Calculated properties

According to PET-OMat-S (machine-learned potential), KNa3SiCN4 in Cm (remark: doubtful: the cell and its end members may not have kept one structure) has an E_mix (ref. K4SiCN4 and Na4SiCN4, both C2/m) of 22.76 meV per atom.